DFT results

Calculations on Zr2NbC2 [C2/m, no. 12] with DFT-r2SCAN (remark: metallic, and in good metals electrons carry most of the heat) yield a Pugh's ratio B/G of 1.78, a longitudinal sound velocity of 6.92 km s⁻¹, a transverse acoustic velocity of 3.93 km s⁻¹, a mean acoustic wave velocity of 4.37 km s⁻¹, a Debye temperature TD of 529 K and a minimal lattice thermal conductivity (k_min) of 1.4 W/m·K.
Calculations on Sr2RuN3 [C2/c, no. 15] with DFT-r2SCAN yield a volume of 16.0 A^3/atom.